Simulation summary

AlAsSeZn(112̄0) [R3m, no. 160] was studied in r2SCAN meta-GGA, where its ionization potential equals 5.78 eV.
L12 Rh₃V was studied in r2SCAN meta-GGA, where its resistivity at 300 K of a square wire 8 nm wide in r2SCAN, with any correction for spin-orbit coupling equals 23.4 μΩ cm, its Drude lifetime of the electrons at 300 K in r2SCAN, with any correction for spin-orbit coupling equals 14.6 fs, its phonon-limited resistivity at 77 K by Ziman's formula equals 1.32 μΩ cm, its plasma energy in r2SCAN, with any correction for spin-orbit coupling equals 5.66 eV, its rise of the phonon-limited resistivity with temperature at 300 K in r2SCAN, with any correction for spin-orbit coupling equals 0.372 % per K and its ratio of the highest to the lowest resistivity by direction in r2SCAN, with any correction for spin-orbit coupling equals 1.00.